Simulation summary

Calculations on orthorhombic magnesium germanium nitride (space group Pna2₁, No. 33) with r2SCAN's harmonic phonons yield a band gap shift due to zero-point motion in a fixed cell, with phonons from r2SCAN of -280 meV and an electron–phonon band gap shift at 300 K from r2SCAN phonons, excluding thermal expansion of -348 meV.

With r2SCAN's harmonic phonons, we obtain for magnesium aluminate spinel (space group Fd3̄m, No. 227) a band gap shift due to zero-point motion in a fixed cell, with phonons from r2SCAN of -702 meV and an electron–phonon band gap shift at 300 K from r2SCAN phonons, excluding thermal expansion of -772 meV.